DFT results

According to r²SCAN, the H-vacancy pair (H_{i}–v_{As}) in AlAs (charge state +2, C_3v symmetry) has a H–Al bond length at the defect (64-site supercell, single k-point) of 1.661 angstrom and a net integrated spin magnetization of 0 Bohr magnetons.